Computed values

| Formula | Space group | Functional | Result |
|---|---|---|---|
| NbO2F (niobium dioxyfluoride) | Imma, No. 74 | DFT-r2SCAN | Bader volume averaged over Nb sites 9.2 Å^3; Bader volume averaged over O sites 16.6 Å^3; Bader volume averaged over F sites 15.1 Å^3 |
| Ir9RhV2 | P4/mmm, No. 123 | DFT-r2SCAN | Bader volume averaged over V sites 8.4 Å^3; Bader volume averaged over Rh sites 12.8 Å^3; Bader volume averaged over Ir sites 15.3 Å^3 |
| Li2PdI6 | P-31m | r2SCAN+rVV10 | Bader volume averaged over Li sites 3.9 Å^3; Bader volume averaged over Pd sites 16.4 Å^3; Bader volume averaged over I sites 44.3 Å^3 |
| PrNiGe | Pnma | DFT-r2SCAN | Bader volume averaged over Pr sites 20.1 Å^3; Bader volume averaged over Ni sites 16.5 Å^3; Bader volume averaged over Ge sites 21.6 Å^3 |